Simulation summary

When In2NP in P3m1 (+1.6% biaxial strain in the (10-10) plane, other dimensions held) is calculated with LDA, the density of states within about 0.2 eV of the Fermi level is 0.133 states/eV per atom, the energy relative to the unstrained cell is 6.605 meV/atom and the mean in-plane stress, positive in tension is 3.222 GPa. We ran PBE+U on Ba2NiReO6 in Fm-3m and found that its largest spin moment on one atom is 1.820 μB. Experiment gives Ba2NiReO6 (six-layer hexagonal, P3m1) an ordered moment of 1.6 μB (for Ni, along c, neutron powder diffraction).